Calculated properties

Within rev-vdW-DF2, an ordered monolayer of the alkyne C20H38 (R-C≡CH → RCC* + ½ H2, R = octadecyl) on pristine Cu(100) (5.26 molecules/nm², 2 per cell) (remark: this kind of calculation missed its lab check) is found to have a monolayer thickness (from the uncoated surface's top atom to the molecules', not counting H) of 22.3 Å.